Calculated properties

orthorhombic NbMo2 (space group Fmmm), (100) surface, slab thickness = 7.9 Å
functional: r²SCAN
remark: doubtful: it includes the strain energy of another functional's geometry
surface energy: 3.27 J/m2

tetragonal AgCuAl (space group I4mm), (100) surface, slab thickness = 7.9 Å
functional: PBE
surface energy: 1.23 J/m2

L12 FeNi3 (space group Pm-3m), (111) surface, 8.1 Å film
functional: r²SCAN
remark: doubtful: it includes the strain energy of another functional's geometry
surface energy: 2.26 J/m2

Ce2O3 (space group P-3m1), (0001) surface, 5.9 Å film
functional: revPBE
remark: doubtful: it includes the strain energy of another functional's geometry
surface energy: 0.41 J/m2

orthorhombic HfZr3N4 (space group Imm2), (100) surface, slab thickness = 4.7 Å
functional: PET-OMat-S (machine-learned potential)
surface energy: 1.99 J/m2

monoclinic Si2CGe (space group Cm), (010) surface, slab thickness = 5.1 Å
functional: PBEsol
surface energy: 1.32 J/m2

MgZn (space group C2/m), (001) surface, 9.2 Å film
functional: PBE
surface energy: 0.74 J/m2

MoPt (space group Pmma), (100) surface, 4.5 Å film
functional: PET-MAD-S 1.6 (machine-learned potential)
surface energy: 2.29 J/m2

tetragonal WSiO4 (space group I4_1md), (110) surface, slab thickness = 8.7 Å
functional: MACE-MPA-0 (machine-learned potential)
surface energy: 0.74 J/m2

FeB-type TiSi, (010) surface, slab thickness = 7.2 Å
functional: PBE
remark: doubtful: it includes the strain energy of another functional's geometry
surface energy: 1.94 J/m2

orthorhombic CoNiSi2 (space group Pmm2), (110) surface, slab thickness = 8.7 Å
functional: PET-OMat-S (machine-learned potential)
surface energy: 1.16 J/m2

cubic BSb, (110) surface, slab thickness = 9.3 Å
functional: PBEsol
remark: doubtful: it includes the strain energy of another functional's geometry
surface energy: 1.38 J/m2

monoclinic Ge3SSeTe (space group Cm), (010) surface, slab thickness = 8.0 Å
functional: LAK
remark: doubtful: it includes the strain energy of another functional's geometry
surface energy: 0.13 J/m2

HfNiGeSi (space group Pmn21), (100) surface, 3.9 Å film
functional: MACE-MPA-0 (machine-learned potential)
surface energy: 1.26 J/m2

Li2Ag (space group R3m), (11-20) surface, 5.9 Å film
functional: MACE-MPA-0 (machine-learned potential)
surface energy: 0.56 J/m2

CuPt-ordered AlGaAs2 (space group R3m), (11-20) surface, 10.2 Å film
functional: PET-OMat-S (machine-learned potential)
surface energy: 0.64 J/m2